According to GGA-PBEsol, orthorhombic antipolar HfO₂ (space group No. 61, Pbca) containing uncompensated oxygen vacancies on 1.56% of the O sublattice (clamped to the polar phase's (001) plane at -2% biaxial strain, in its own lowest orientation, Hf32O63 cell) (remark: not checked against measurements) has a calculated E_gap (counting any defect levels) of 1.6 eV.
At the r²SCAN level, an Ir-for-Si substitution in quartz (SiO₂) in P3₂21 (charge +1, atom: Si with 4 O at 1.59 to 1.69 Å, 3.2 Å from the defect) shows a QTAIM atomic charge of Si in the ground state of 3.22 e and a defect-induced change in the Bader charge on silicon of -0.01 e.
At the transition-state theory on r2SCAN+rVV10 level, the reaction [C5H5N]* + Ru(chd)(CO)3 → [C5H5N]Ru(chd)(CO)2* + CO (Ru(chd)(CO)3 = tricarbonyl(1,3-cyclohexadiene)ruthenium) at a full inhibitor layer of pyridine (bound by pyridine → pyridine*; 2.5 per nm²) on pristine Ru(0001) (1.57 nm² cell, gas at 10 Pa) (remark: not checked against measurements; with estimated vibrations) shows a log10 of the net rate per site in s⁻¹ at 150 °C, ignoring competing reactions of -14.4, a log10 of the net rate per site in s⁻¹ at 250 °C, ignoring competing reactions of -12.4 and a log10 of the net rate per site in s⁻¹ at 350 °C, ignoring competing reactions of -11.0.
At the RPBE//rev-vdW-DF2 level, the reaction Sc(CH3C(O)CHC(CH2)O)(acac)* → Sc(acac)* + CH3C(O)CHC(CH2)O* on Al/Sc-terminated Al3Sc(111) (acac: acetylacetonate) shows a transition-state energy relative to the adsorbed reactant of 1.64 eV.
At the B3LYP-D4/C-PCM level, the second transition state for HF-assisted hydrolysis of the Si–N bond in the silicon nitride cluster model Si(NHSiH₃)₂(OH)-NHSiH₃ in aqueous solution (3 further explicit waters, etchant at 1 mol/L, associative path; at this point: Si-N breaks and H transfer) shows a Si–N_LG distance (LG: leaving group) of 2.368 Å and an imaginary frequency magnitude of 137 1/cm.
At the LAK on r2SCAN geometries level, a Ga atom (bonded to 4 O; 2.92 Å from the defect) at interstitial H (charge -1; as H on metal; nearest metals Ga at 1.6 Å, In at 2.7 Å, Ga at 2.7 Å, Ga at 2.9 Å and Zn at 2.9 Å) in underdense amorphous InGaZnO₄ of density 5.24 g/cm³ (remark: such values missed their lab check; a learned potential made the glass; usually not the lowest form at this charge) shows a C_Q (e²qQ/h) of ⁷¹Ga of 20.5 MHz.
According to rev-vdW-DF2, platinum incorporated at one Si lattice site 0.4 Å beneath the NbSi₂(101̄2) surface (Si-terminated) (remark: this method missed its lab check on pure metals) has a substitution energy E_sub (Pt on the Si site, elemental solid reference states) of 0.50 eV and a segregation energy relative to the equivalent site 4.1 Å below the surface (negative if this site is favored) of -0.60 eV.
According to r²SCAN, an O atom (bonded to 3 In and 1 Zn at 2.04 to 2.41 Å) in amorphous oxide of In and Zn in the atomic ratio 1:1 (defect-free, quenched sample 4) (remark: such values missed their lab check; a learned potential made the glass) has a ¹⁷O QCC (C_Q) of -1.42 MHz and a quadrupolar asymmetry parameter ηQ of 0.69.
According to PBE0-D3(BJ)//ωB97X-D3(BJ), gaseous RuOCl (name: chlorooxoruthenium) (remark: not checked against measurements; a ground state's spin is unsure; lacks the spin-orbit correction) has a vertical ionization potential of 9.64 eV.
At the GGA-PBEsol level, a free-standing 2.94 nm thick (111) film of Pt in Fm-3m (13 atomic layers, 300 K, current along [1-21]) (remark: not checked against measurements) shows a ballistic conductance per unit width of 67.6 G₀/nm, a Sharvin conductance per unit cross section GSh/A of 1.78 ×10¹⁵ S/m², a Sharvin conductance per unit area relative to the bulk value of 0.823 and a conductivity normalised by its bulk value at the same constant τ of 0.701.
According to ωB97X-D3(BJ), gaseous RuFCl2⁺ (triplet, cation of: dichlorofluororuthenium) (remark: a ground state's spin is unsure) has a Ru-F internuclear distance of 1.750 Å, a distance between the central Ru atom and a coordinating Cl atom of 2.084 Å, a Cl–Ru–Cl angle of 110 degrees and an angle between the Ru–Cl and Ru–F bonds of 125 degrees.
At the scalar-relativistic r2SCAN level, the isolated neutral F–Te diatomic system (lowest electronic state found, positive if the Te end is positive) shows a dipole moment at R = 1.8 Å of 1.27 D.
At the harmonic transition-state theory on optB88-vdW//rev-vdW-DF2 level, the surface reaction *HF → *F + *H on the Mo(110) surface already carrying 10.7 fluorine atoms per nm² (1.12 nm² cell) (remark: the same calculation in rev-vdW-DF2 missed its lab check on clean surfaces' barriers; the layer has a lower arrangement that the search missed; the layer rearranges into a higher form than its reference, and a lower one may exist; any barrier to entering the layer is left out) shows a common logarithm of the reaction probability per surface collision from the gas phase at 300 °C, layer blocking not included of -1.4.
At the LAK on r2SCAN geometries level, an O atom (neighbours Ga at 1.93 Å (which has 5 O), Ga at 1.97 Å (4 O), Ga at 1.99 Å (5 O); 2.79 Å from the defect) at an O vacancy (charge +1; the missing O was bonded to 3 Ga; nearest metals Ga at 1.7 Å, Ga at 1.9 Å, Ga at 2.5 Å, Ga at 3.0 Å and Ga at 3.5 Å) in amorphous Ga₂O₃ (remark: a learned potential made the glass; this form is never the stable one in HSE06) shows a Ns↑ − Ns↓ in the atom's PAW sphere of 0.005 electrons and a p-electron spin moment of the atom within its PAW sphere of 0.053 electrons.
According to r2SCAN+rVV10, initially bare Si0.5Ge0.5(100), with buckled dimers (p(2×2)), after adsorbing 9.8 Br per nm² (1.23 nm² cell) (remark: a rebuilt layer, which a real surface needn't reach; one random arrangement of the alloy; this method missed its lab check on level shifts) has a VBM of the upper half of the slab vs. vacuum of -5.33 eV and a LUMO level of the upper half of the slab relative to vacuum of -4.25 eV.
According to r²SCAN, a Si-for-N substitution in indium aluminum nitride InAl₇N₈ in Cm (an ordered alloy, on the 2a site with 4 Al neighbours at a mean 1.94 Å) has a d_min(Si–Al), q = -1 of 2.24 Å and a Si dopant offset from the lattice site at q = -1 of 0.06 Å.